Computed values

LiCd5Ag6Sn4 (Fmm2); DFT-PBE; mean distance from Cd to its 12 nearest neighbours: 3.135 Å